In the lab, RuSe2 (Pa-3) shows a formation enthalpy of -175.3 kJ/mol (298.15 K, weighted average of second- and third-law evaluations, selenium vapour pressure). revPBE predicts that pyrite-type RuSe2 has a formation energy of -0.33 eV/atom.